DFT results

Within PBEsol, a neutral Ba vacancy (site 2 of 2) in Ba3P4 in Cc (28-atom cell, P-rich) (remark: doubtful: it includes the strain energy of another functional's geometry) is found to have a defect formation energy of 1.92 eV.